{"compound": "gas-phase ion-pair formation e⁻ + BMe2I → BMeI⁺ + CH3⁻ + e⁻", "method": "ωB97M-V//ωB97X-D3(BJ)", "remark": "not checked against measurements", "thermochemical threshold energy at 0 K [eV]": 10.88}